DFT results

formula & system & theory & remark & result \\
\hline
(001) face of silicon (2×1 structure, rest of the surface covered with H) & band of the bend of GeH bonded to Ge and two Si (2 modes per cell) at the reacting site after the step SiH4(g) → SiH3* + H* (at the two atoms of one dimer (bare Ge and bare Ge)), A_cell = 2.4 nm² & rev-vdW-DF2 & not checked against measurements; the product may have lower forms & infrared intensity (per cell, field normal to the surface) 0.2 km/mol \\
α-Al2O3(0001) (hydroxylated, bridging OH: 15.3 nm⁻²) & band of the umbrella of CH3 bonded to Si (3 modes per cell) at the reacting site after the step O-H* + SiMe3(NMe2) → O-SiMe3* + HNMe2, A_cell = 1.4 nm² & r2SCAN+rVV10 & not checked against measurements; the product may have lower forms & infrared intensity (per cell, field normal to the surface) 28 km/mol \\
hydroxylated (101) face of α-cristobalite SiO2 with 4.9 OH nm⁻² present as single silanols & band of the antisymmetric C-H stretch of CH3 bonded to C (12 modes per cell) at the reacting site after the step O-H* + Mo(NtBu)2(NMe2)2 → O-Mo(NtBu)2(NMe2)* + HNMe2, A_cell = 1.6 nm² & PBEsol & not checked against measurements; the product may have lower forms; rough, from few k-points & infrared intensity (per cell, summed over both in-plane directions) 160 km/mol \\
β-Si3N4(0001) with 6.0 NH2/nm² and 6.0 NH/nm² & band of the N-H stretch of weakly hydrogen-bonded NH bonded to two Si (2 modes per cell) at the reacting site before the step N-H* + Si(nPr)Cl3 → N-Si(nPr)Cl2* + HCl, A_cell = 1.5 nm² & r2SCAN+rVV10 & not checked against measurements & infrared intensity (per cell, field normal to the surface) 22 km/mol \\
bare Ge(001) slab with the (2×1) reconstruction & band of the antisymmetric deformation of SiH3 bonded to Si (2 modes per cell) at the reacting site after the step Si2H6(g) → Si2H5* + H* (at neighbouring atoms of two dimers in one row (bare Ge and bare Ge)), A_cell = 2.6 nm² & r2SCAN+rVV10 & not checked against measurements; this method's intensities are noisy on Si and Ge, and weak ones by twofold or more; the product may have lower forms & infrared intensity (per cell, field normal to the surface) 50 km/mol \\
4H-SiC(0001) surface with each topmost Si atom terminated by one OH group & band of the Si-O stretch of OH bonded to Si (mixed with the motion of the slab's own bonds; the lower in wavenumber of 2 such; 11 modes per cell), A_cell = 1.0 nm² & r2SCAN+rVV10 & not checked against measurements; an idealized termination & infrared intensity (per cell, field normal to the surface) 0.0 km/mol \\
hydroxylated (-111) surface of monoclinic HfO2 with 2.3 terminal OH/nm² and 2.3 bridging OH/nm² & band of the O-H stretch of OH bonded to two Hf (one mode per cell) at the reacting site after the step O-H* + SiMe3(NMe2) → O-SiMe3* + HNMe2, A_cell = 1.3 nm² & rev-vdW-DF2 & not checked against measurements; the product may have lower forms & infrared intensity (per cell, field normal to the surface) 3.0 km/mol \\